First-principles data

O interstitial inside the layer of free-standing monolayer 2H-MoSe₂ was studied in r2SCAN+rVV10 (remark: such values missed their lab check), where its transition level ε(+/0) measured from the VBM equals -0.26 eV, its transition level ε(+/0) measured down from the CBM equals 1.83 eV, its vacuum-aligned ε(+1/0) equals -5.84 eV, its transition level ε(0/-) measured from the VBM equals 1.84 eV, its transition level ε(0/-) measured down from the CBM equals -0.27 eV and its vacuum-aligned ε(0/-1) equals -3.74 eV.
Within dielectric-dependent range-separated hybrid r2SCAN, O₂ occupying one Se site in an unsupported 1T-phase HfSe₂ monolayer (remark: a shallow level, mostly set by the cell's size; depends on the cell's size; one charge is never the lowest in HSE06 (negative U); such values missed their lab check) is found to have a transition level ε(-/2-) measured from the VBM of 0.84 eV, a transition level ε(-/2-) measured down from the CBM of 1.22 eV and a vacuum-aligned ε(-1/-2) of -5.65 eV.
Mg_Al in Y₃Al₅O₁₂ garnet (16a site, CN = 6 (O), d_avg = 1.92 Å) was studied in DD-RSH-CAM (remark: the host's gap may be too wide; this method missed its lab check), where its transition level ε(+/-) measured from the VBM equals 2.00 eV and its transition level ε(+/-) measured down from the CBM equals 6.09 eV.
N_O in ordered Hf₀.₅Zr₀.₅O₂ in P1̄ (ordered alloy, Wyckoff position 2i with 1 Hf, 2 Zr and 1 O neighbors at an average distance of 2.20 Å) was studied in hybrid DFT (HSE06) (remark: an unsure finite-size correction; the host's gap may be too narrow; not checked against measurements), where its transition level ε(5+/4+) measured from the VBM equals 0.81 eV and its transition level ε(5+/4+) measured down from the CBM equals 4.64 eV.